## InGa2AlAs4 (C2/m, #12), neutral antisite indium on the gallium sublattice, 32 atoms per supercell, pure elements as reference
PBEsol results
formation energy E_f: 0.14 eV